Q: What does DFT-HSE06 give for tetragonal AuHf3Pt2 in P4/mmm?
A: The calculated band gap is 0.0 eV.

Task: estimate the r²SCAN+rVV10 result for tetragonal Cl6Cs2CuPd in I4/mmm.
Answer: density of states within about 0.4 eV of the Fermi level 0.263 states/eV per atom

Task: estimate the DFT-PBEsol result for CsLaO2 in R-3m.
Answer: long-wavelength refractive index (mean over directions) 2.041 and birefringence (extraordinary less ordinary index) -0.093

Q: What does HSEsol give for Ba2CrTeO6 in Fm-3m?
A: The density of states within about 0.2 eV of the Fermi level is 0.035 states/eV per atom, the spin polarisation near the Fermi level is -38.75 % and the largest spin moment on one atom is 2.879 μB.

Task: estimate the DFT (LDA) result for orthorhombic Cu2RbS4V in Ama2 (remark: doubtful: it includes the strain energy of another functional's geometry).
Answer: energy of formation -0.9 eV per atom

Q: What does DFT-HSE06 give for chalcopyrite As2CdGe (under +1.2% shear between [001] and [110])?
A: The calculated smallest direct gap is 0.466 eV, the energy relative to the unstrained cell is 0.515 meV/atom and the shear stress is 0.539 GPa.
Experimentally, unstrained As2CdGe (I-42d) has a band gap of 0.54 eV (298 K).

Q: What does DFT-PBEsol give for monoclinic Li2MgSe2SnTe2 in C2?
A: The bulk modulus is 30 GPa.

Q: What does DFT-PBEsol give for Li2GaBSe4 in I-4?
A: The bulk modulus is 46 GPa.

Q: What does DFT-r2SCAN give for SrPdSb in P-6m2 (+3% uniaxial strain along [1-100])?
A: The calculated band gap is 0.0 eV.

Q: What does SevenNet-l3i5 (machine-learned potential) give for monoclinic Ir2TaTi in Pm (remark: doubtful)?
A: The lowest optical phonon at the zone centre (negative if imaginary) is 57.91 cm⁻¹.

Task: estimate the DFT-PBEsol result for cubic CuLaNi4 in F-43m.
Answer: density of states within about 0.2 eV of the Fermi level 1.059 states/eV per atom

Task: estimate the DFT-PBEsol result for SnGeSi6 in P-42m (+2.4% biaxial strain in the (001) plane).
Answer: volume 23 Å³ per atom

Task: estimate the DFT-r2SCAN result for hexagonal AsHf4N2S in P-6m2.
Answer: volume 15 Å³ per atom

Task: estimate the DFT-PBEsol result for Mg2Zn3Al in R-3m (-1.6% biaxial strain in the (0001) plane).
Answer: density of states within about 0.2 eV of the Fermi level 0.330 states/eV per atom and mean in-plane stress, positive in tension -1.557 GPa

Task: estimate the DFT-r2SCAN result for monoclinic Sc6SiSn2Te3 in C2/m (at a pressure of 1.5 GPa).
Answer: lowest optical phonon at the zone centre (negative if imaginary) 75.67 cm⁻¹

Q: What does r²SCAN+rVV10 give for AlB2N3 in Cm (-3% uniaxial strain along [100])?
A: The energy relative to the unstrained cell is 6.881 meV/atom and the uniaxial stress, positive in tension is -8.253 GPa.